Simulation summary

According to r2SCAN, the (010) surface plane of ScGe (scandium monogermanide) [Pnma, #62] has a surface energy σ of 1.2 J/m2.

At the r2SCAN level, the Co₁₆Si₁₅P (110) surface [Fm-3m, #225] shows a surface energy σ of 1.0 J/m2.

At the r2SCAN level, the Fe₅Si (11-20) surface [P-3m1, #164] shows a surface energy σ of 2.3 J/m2.

According to r2SCAN, the Hf₂Mn₃Ir (10-17) surface [R-3m, #166] has a surface energy σ of 2.4 J/m2.

At the r2SCAN level, the (111) surface of MgCr2Se4 [Fd-3m] shows a surface energy σ of 0.9 J/m2.

At the r2SCAN level, the La₂Cd₂Zn₁₅ (0001) surface [R-3m, #166] shows a surface energy σ of 1.0 J/m2.

At the r²SCAN+rVV10 level, the CaAl₅ (11-21) surface [P6/mmm, #191] shows a surface energy σ of 1.0 J/m2.

According to r2SCAN, the (100) surface of SrRhPb [Pnma] has a surface energy σ of 0.8 J/m2.

According to r2SCAN, the (11-1) surface of Hg6Si2O7 [C2/m] has a surface energy σ of 0.4 J/m2.

According to r2SCAN, the Ta₆NbW₃ (010) surface [P2₁/m, #11] has a surface energy σ of 2.8 J/m2.

According to r2SCAN, the SrPdGe₃ (111) surface [I4mm, #107] has a surface energy σ of 0.8 J/m2.

According to r2SCAN, the (203) surface of TiV3C [Pnma] has a surface energy σ of 2.6 J/m2.

At the r2SCAN level, the Sr₁₇Cu₁₈AuP₁₈ (20-1) surface [C2, #5] shows a surface energy σ of 0.9 J/m2.

According to r2SCAN, the ThPt₂Zn₄ (310) surface [P4₂/mnm, #136] has a surface energy σ of 1.4 J/m2.

At the r2SCAN level, the Sc₃AsTe₃ (310) surface [I4₁32, #214] shows a surface energy σ of 0.5 J/m2.

According to r2SCAN, the (112) surface of TaNi3Ir4 [I4/mmm] has a surface energy σ of 2.6 J/m2.

At the r²SCAN+rVV10 level, the As₃TeSe₆ (10-1) surface [P2₁/m, #11] (remark: perhaps lowered by a distortion) shows a surface energy σ of 0.3 J/m2.

At the r²SCAN+rVV10 level, the CNSOF₅ (110) surface [P-1, #2] shows a surface energy σ of 0.1 J/m2.

According to r²SCAN+rVV10, the (11-23) surface plane of CsUF₆ (cesium hexafluorouranate(V)) [R-3, #148] (remark: perhaps lowered by a distortion) has a surface energy σ of 0.2 J/m2.

At the r2SCAN level, the Dy₄RuTe (100) surface [Pnma, #62] shows a surface energy σ of 0.9 J/m2.

At the r2SCAN level, the BaNi₂Al₅ (010) surface [Immm, #71] (NM calculation) shows a surface energy σ of 1.3 J/m2.

According to r2SCAN, the (023) surface of Fe3Al2Si4 [Cmcm] (no spin) has a surface energy σ of 2.1 J/m2.

At the r2SCAN level, the ZrBe₈Sn₇As₁₆ (001) surface [I-4, #82] (remark: may be polar) shows a surface energy σ of 1.0 J/m2.

At the r2SCAN level, the SrGa₂Sb₂ (10-14) surface [R-3m, #166] shows a surface energy σ of 0.3 J/m2.

According to r2SCAN, the (10-1) surface of SiPN3 [P21] has a surface energy σ of 1.4 J/m2.

According to r²SCAN+rVV10, the SrSnS₃ (101) surface [Pnma, #62] has a surface energy σ of 0.6 J/m2.

According to PBEsol, the Hf₄BN₂ (023) surface [Cmcm, #63] has a surface energy σ of 2.2 J/m2.

According to r2SCAN, the Ti₃SbH (111) surface [Pm-3m, #221] has a surface energy σ of 1.4 J/m2.

According to r²SCAN+rVV10, the (10-10) surface of La5CuBi3 [P63/mcm] has a surface energy σ of 0.9 J/m2.

According to r2SCAN, the (100) surface of Ca20Ge9Si3O44 [P1] has a surface energy σ of 0.9 J/m2.

At the r2SCAN level, the K₃In₂Te₄ (121) surface [Pnnm, #58] shows a surface energy σ of 0.2 J/m2.

According to r²SCAN+rVV10, the La₃PtI₃ (110) surface [I4₁32, #214] has a surface energy σ of 0.5 J/m2.